| crystal | symmetry | case | method | remark | result |
|---|---|---|---|---|---|
| a Si dangling bond (backed by two O and one Si) near the interface of SiO2 on Si(110) | - | 1.4 Å into the amorphous SiO2 from interface 1, total charge 0, reaction: Si• + NH3 → Si-NH2 + H | DFT-r2SCAN | one path at one site in one model; the released atom ends up bonded, not free; an end point may not be fully relaxed; more than one step, with one saddle converged; not checked against measurements | forward barrier 0.20 eV |
| SiOCH, modeled as methylated amorphous SiO2 with 2.8 Si-CH3 and 1.4 OH per nm² | - | reaction O-H* + AlMe3 → O-AlMe2* + CH4 (AlMe3 = trimethylaluminium), 1.45 nm² of surface per supercell | HSE06-D3(BJ)//r2SCAN+rVV10 | not checked against measurements; one patch of a glass that a learned potential made; the slab may have a lower form | reaction energy (from the separated reactants to the adsorbed products) -2.31 eV; reaction energy (from the separated reactants to the separated products) -2.14 eV; desorption energy of the gaseous product 0.17 eV |
| gaseous Ir(iPr-amd)(CO) | - | name: carbonyl(N,N'-diisopropylacetamidinato)iridium | binary-encounter-Bethe (BEB) theory on Hartree-Fock orbitals with an ωB97M-V threshold | not checked against measurements; Hartree-Fock's electronic state may differ from DFT's | total electron-impact ionization cross section at 50 eV 30.9 Å²; total electron-impact ionization cross section at 70 eV 33.1 Å²; total electron-impact ionization cross section at 100 eV 32.6 Å²; total electron-impact ionization cross section at 200 eV 26.3 Å²; total electron-impact ionization cross section at 500 eV 15.6 Å²; total electron-impact ionization cross section at 1000 eV 9.52 Å² |
| amorphous In-Ga oxide (In:Ga = 1:1) | - | O atom (bonded to 3 Ga; 2.88 Å from the defect) at interstitial H (charge -1; as H on metal; nearest metals In at 1.8 Å, Ga at 2.1 Å, In at 2.3 Å, Ga at 3.3 Å and In at 3.4 Å) | DFT-r2SCAN | not checked against measurements; a learned potential made the glass; usually not the lowest form at this charge; without the cell's charged background, about 0.2 eV higher per unit of positive charge; with the core hole its sign may differ | initial-state O 1s binding-energy shift (relative to its element's mean in the defect-free film) -0.16 eV; initial-state O 1s binding-energy shift (relative to the same atom without the defect) -0.20 eV |
| neutral hydrolysis of the Si–C bond of the SiC or SiCO model cluster Si(OH)3-CH2CH2SiH3 in water | - | direct pathway with no adduct intermediate, in pure water, 3 extra water molecules treated explicitly | LC-ωPBE-D3(BJ)/SMD//B3LYP-D4 | this method missed its lab check | Gibbs energy barrier at 25 °C (largest rise from the reactants or any minimum reached first) 202.4 kJ/mol; log10 of the Eyring rate per bond in s⁻¹ (25 °C, in pure water) -22.7 |
| bare cubic TaN(100), distorted | - | surface Ta atom (bonded to 5 N, and to Cl of the adsorbate; 0.5 Å below the adsorbate-free surface's top heavy atom) beside reacted SiMe3Cl (split into C3H9Si (on Ta) and Cl (on Ta)), coverage 0.65 per nm² | PBEsol ΔSCF on r2SCAN+rVV10 geometries | its lab check passed, but had no case like this; the thin slab distorts; the surface is metastable, as it has a lower form; the slab is probably too thin, so it may be 0.4 eV off; its calibration, in a metal, may not carry over; other products may be lower | core-level Ta 4f7/2 binding energy (from the Fermi level, calibrated to one measured line) 23.85 eV |
| NH2/NH-terminated β-Si3N4(0001) with 6.0 NH2 nm⁻² and 6.0 NH nm⁻² | - | C atom (in C7H9Ru; bonded to 3 C and Ru) of the adsorbed product of the step N-H* + Ru(EtCp)2 → N-Ru(EtCp)* + EtCpH, 0.67 nm⁻² coverage | HSE06 ΔSCF on r2SCAN+rVV10 geometries | its lab check passed, but had no case like this; the product may have lower forms | core-level C 1s binding energy (from the vacuum level of the adsorbate-free surface, calibrated to one measured line) 289.15 eV |
| polar orthorhombic (Pca21) Hf0.5Zr0.5O2 with Sb on 12.5% of the cation sites and compensating vacancies on 3.12% of the O sites | - | stress-free, one quasi-random Hf14Zr14Sb4O62 cell, uniform polarization reversal with the polar and spacer layers swapping roles | DFT-r2SCAN | not checked against measurements | switching barrier 45.4 meV per formula unit; energy of the reversed state relative to the start, with the dopants left in place 35.8 meV per formula unit; spontaneous polarization (half the charge switched along c) 36.6 μC/cm² |
| amorphous InGaZnO4 generated with a cooling rate of 3 K/ps | - | O atom (bonded to 1 In and 2 Ga; 3.23 Å from the defect) at an O vacancy (charge +2; the missing O was bonded to 3 In; nearest metals In at 1.9 Å, In at 2.3 Å, In at 2.3 Å, Ga at 3.0 Å and Ga at 3.5 Å) | HSE06 on r2SCAN geometries | such values missed their lab check; a learned potential made the glass | quadrupole coupling C_Q of ¹⁷O 2.37 MHz |
| Si–O bond scission in Si(CH3)2(OH)–OSi(OH)3 (low-k SiCOH cluster model) by HF together with H3O⁺ in water | - | 3 extra explicit H2O, [preassociated etchant] = 1 M, associative alternative to the lowest-energy path found | ωB97M-V/SMD//B3LYP-D4 | this method missed its lab check | Gibbs energy barrier at 25 °C (largest rise from the reactants or any minimum reached first) 83.2 kJ/mol |
| CuAl2 | I4/mcm | Br migration by the interstitial mechanism, in the fastest direction, along [001], under 1 bar each of HBr and H2, as if the solution stayed dilute and no compound formed | PBEsol + harmonic transition-state theory on rescaled r2SCAN geometries and vibrations | not checked against measurements; the small cell strains the interstitial, raising its energy; the small cell strains the saddle, raising its energy; the whole cell distorts at a saddle, so it may depend much on the cell's size; one saddle of the network is mostly a move of host atoms, with an assumed prefactor; one hop wasn't confirmed by a DFT saddle, so a barrier may be higher | log10 of the permeability in atoms/(m s) (100 °C) -34.6; log10 of the permeability in atoms/(m s) (400 °C) -11.4; log10 of the permeability in atoms/(m s) (800 °C) -0.6 |
| Si(100)-(2×1):H (one H on each dimer atom) with 1.7 H per nm² replaced by Cl | - | removal of one surface atom as SiCl(g), periodic surface cell, 1.18 nm² in area | rev-vdW-DF2//r2SCAN+rVV10 | not checked against measurements; an upper bound | removal energy (at the easiest site found, with any ligands taken from the surface) 5.78 eV |
| gas-phase reaction SiCl(CH3)3 + Si(CH3)(OSiH3)3 → Si(CH3)4 + SiCl(OSiH3)3 | - | second reactant: a molecular model of a methyl; surface modeled: a low-k organosilicate | r2SCAN-D4//ωB97X-D3(BJ) | not checked against measurements; another of the model's groups binds in the highest saddle, which may lie too low | transition-state enthalpy at 298 K (relative to the separated reactants, singlet path, step 2 of 2) 214.6 kJ/mol |
| clean (0001) surface of ruthenium | - | inhibitor layer of HCOOH (bound by HCOOH → CHO2* + ½ H2), 1.57 nm² of surface per supercell | optB88-vdW//r2SCAN+rVV10 | r2SCAN+rVV10 missed its lab check on layers' densities and losses | reaction energy per added molecule (from 5.1 to 6.3 per nm²) -1.49 eV; reaction energy per added molecule (from 6.3 to 7 per nm²) -1.46 eV; reaction energy per added molecule (from 7 to 7.6 per nm²) -1.12 eV; reaction energy per added molecule (from 7.6 to 8.3 per nm²) -0.09 eV |
| Pbca-phase Hf0.5Zr0.5O2:Si (Si on 3.12% of cation sites) containing uncompensated vacancies on 1.56% of O sites | - | fully relaxed Zr16Hf15SiO63 supercell, one special quasi-random structure | DFT-r2SCAN | not checked against measurements | energy relative to the polar Pca21 phase 11.0 meV per formula unit |
| gaseous MoO2F2 | - | 10 Pa in 100 Pa N2 | CCSD(T)//PBE0-D3(BJ) | not checked against measurements | log10 of the equilibrium fraction of formula units that are monomers (100 °C) 0.0; log10 of the equilibrium fraction of formula units that are monomers (200 °C) 0.0; log10 of the equilibrium fraction of formula units that are monomers (300 °C) 0.0; log10 of the equilibrium fraction of formula units that are monomers (400 °C) 0.0 |
| monoclinic ZrO2 | - | C_i, charge +1, spin 1/2, about C1 symmetry, nucleus: O with 1 C at 1.40 Å and 3 Zr at 2.18 to 2.35 Å, 1.4 Å from the atom with the most spin | DFT-HSE06 | this charge is never the stable one | net p spin on the atom (in its PAW sphere) 0.052 electrons |
| pristine molybdenum (110) substrate | - | Cl atom (in ClSi; bonded to Si; one of 2 alike) of reacted Si2Cl6 (split into 2 × ClSi (on Mo) and 4 × Cl (on Mo)), 0.89 nm⁻² coverage | RPBE ΔSCF on r2SCAN+rVV10 geometries | its lab check passed, but had no case like this; other products may be lower | core-level Cl 2p3/2 binding energy (from the Fermi level, calibrated to one measured line) 199.01 eV |
| an O vacancy near the interface of SiO2 on 4H-SiC(1-100) | - | 4.6 Å into the amorphous SiO2 from interface 2, at a site bonded to 2 Si | DFT-r2SCAN | one site in one model; not converged with the cell's size; the same calculation in HSE06 missed its lab check | transition level above valence band of 4H-SiC (+2/+1) 1.20 eV |
| gas-phase reaction Mo(cyclo[CH2CHCHCHCHCHCH])(CO)2 + C6H5OH → MoH(cyclo[CH2CHCHCHCHCHCH])(OC6H5)(CO)2 | - | second reactant: a molecular model of a phenolic hydroxyl; surface modeled: an oxidised carbon mask, or a resist | r2SCAN-D4//ωB97X-D3(BJ) | not checked against measurements | activation enthalpy at 298 K (from separated reactants, singlet path) -20.7 kJ/mol |
| amorphous Al2O3 with 7.2 OH per nm² | - | reaction Mo(CO)6 → Mo(CO)5* + CO at a full inhibitor layer of (dimethylamino)trimethylsilane (bound by SiMe3(NMe2) + H* → SiC3H9* + C2H7N; 2.7 per nm²), less one molecule per cell,, 1.11 nm² cell, gas at 10 Pa | transition-state theory on rev-vdW-DF2//r2SCAN+rVV10 | not checked against measurements; one patch of a glass that a learned potential made; the slab has a lower form; with estimated vibrations | Arrhenius activation energy of the reaction from the adsorbed state (250 °C) 1.28 eV; log10 of the rate constant of the reaction from the adsorbed state in s⁻¹ (250 °C) -1.0; log10 of the reverse rate constant in s⁻¹ (250 °C) 4.7; log10 of the reaction probability per collision (250 °C) -13.7 |
| free-standing (011) slab of polar orthorhombic (Pca21) HfO2 with 12 cation layers | - | polarization along the c axis, (1×2) surface cell, 1 O²⁻ added to the positive side and 1 removed from the negative side per 74 Å² | LDA on r2SCAN+rVV10 geometries | not checked against measurements | surface energy (mean of both faces) 1.85 J/m2; energy relative to the bulk monoclinic (P21/c) phase 405.8 meV per cation; energy of the crystal that it was cut from relative to the bulk monoclinic (P21/c) phase 48.6 meV per cation; energy change from the bare film (per pair of charges put on the faces, negative if favorable) -3.684 eV; vacuum level at the polarization's positive face minus that at its negative face -0.05 eV |
| free pair of neutral niobium and mercury atoms | - | spin treatment: unrestricted, state: lowest found | scalar-relativistic r2SCAN | - | net number of unpaired spins (2.6 Å apart) 5; net number of unpaired spins (2.8 Å apart) 5 |
| gas-phase dissociative ionization e⁻ + SiH2(OMe) → SiH(OMe)⁺ + H + 2 e⁻ | - | - | B2GP-PLYP-D3(BJ)//ωB97X-D3(BJ) | not checked against measurements | thermochemical threshold energy at 0 K 10.59 eV |
| rutile TiO2 with 2 Ti replaced by La and 1 oxygen vacancy in a supercell of 8 formula units | - | most energetically favorable configuration examined, (110) film with -2% biaxial misfit strain, symmetry P1 | r2SCAN+rVV10 | not checked against measurements; the rutile cell is probably only metastable; the rutile cell is partly reconstructed; for one orientation of the dopants | effective coordination number of La 5.7; largest displacement of La from its ideal site 0.83 Å; largest displacement of O from its ideal site 0.75 Å |
| 4H-SiC | P63mc | Li_C, 4H polytype, C k site, charge state -1, off-site Li resembling an interstitial-vacancy pair, free-carrier scattering neglected, defect concentration 1×10²⁰ cm⁻³, directionally averaged | HSE06 (partly with r2SCAN force constants) + T-matrix and Boltzmann transport | the same calculation in r2SCAN missed its lab check on dopants that give free carriers; the defect's scattering is probably a little low; from a small supercell, whose images affect the defect strongly | lattice thermal conductivity at 300 K (with only the defect's force-constant change) 209 W/(m K) |
| reaction WH2(Cp)* → WH2* + (Cp)* on W(110) | - | - | optB88-vdW//rev-vdW-DF2 | the same calculation in rev-vdW-DF2 missed its lab check; DFT didn't follow the whole path | activation barrier from the adsorbed reactant 1.57 eV |
| interstitial O in non-crystalline Ga-Zn oxide of metal ratio Ga:Zn = 5:1 | - | where, in charge state 0, a peroxide bond joins an O with 2.06 and 2.07 Å bonds to Ga and an O with 1.93 and 2.06 Å bonds to Ga, EF at the conduction band bottom, referenced to half the energy of O2 | HISS | a learned potential made the glass; not checked against measurements, and a related check on crystals missed; a single hole may be bound too weakly; one site in one model | formation energy (charge -1) -0.67 eV |
| H atom transfer from adsorbed Si3H8 to the Si-terminated C54-TiSi2(111) surface, leaving SiH3SiH2SiH2* | - | - | RPBE//rev-vdW-DF2 | not checked against measurements | reaction energy (each species adsorbed separately) -0.32 eV |
| the aqueous cleavage of the Si-O bond of Si(OSiH3)2F-OSiH3 (a cluster model of SiO2) by H2O2 (keeping its O-O bond) | - | 3 further explicit waters, etchant at 1 mol/L, associative path | ωB97M-V/SMD//B3LYP-D4 | this method missed its lab check | Gibbs energy barrier at 25 °C (largest rise from the reactants or any minimum reached first) 80.2 kJ/mol; log10 of the Eyring rate per bond in s⁻¹ (25 °C, 1 mol/L of etchant) -1.3; log10 of the second-order Eyring rate constant per bond in L mol⁻¹ s⁻¹ (25 °C, dilute limit) -1.3 |
| Si3Ge (P-4m2) with Sb on 2.08% of the Ge sites (2.5×10²⁰ cm⁻³) | - | ordered alloy, periodic array of neutral dopants, at the undoped r2SCAN lattice, no spin-orbit coupling | DFT-r2SCAN | not checked against measurements | dopant scattering potential for electrons (rms matrix element times cell volume, between states 0.38 Å⁻¹ apart and 0.18 eV from the band edge) 13 eV Å³ |
| dissociation of adsorbed SiBr2Cl2 into SiBr2Cl* and Cl* on Si-terminated TaSi2(10-12) | - | - | rev-vdW-DF2 | not checked against measurements | reaction energy (each species adsorbed separately) -1.22 eV |